First-principles data

Within HSE06 at r²SCAN's lattice, interstitial C in 3C-SiC (F-43m) (3C polytype, charge +1, D2 but nearly D2d symmetry) is found to have a C–C bond length at the defect of 1.309 Å.